DFT results

crystal  space group  case  theory  result
In4Se3S2  C2/m, monoclinic  Si(In) defect (next to 3 S and 3 Se), sublattice concentration 1/12  GGA-PBEsol  N(E) within ~0.4 eV of EF 0.246 states/eV per atom
Cs2PdH4  I4/mmm  -  SevenNet-l3i5 (machine-learned potential)  cell volume per atom 26.5 Å^3/atom
Nb2Ru  I4/mmm, tetragonal  -  GGA-PBEsol  K0 232 GPa
AgCu2PS4  Pmn21, orthorhombic  -  HSE  calculated largest gap near EF 2.426 eV; calculated ε(lowest unoccupied) − ε(highest occupied) 2.426 eV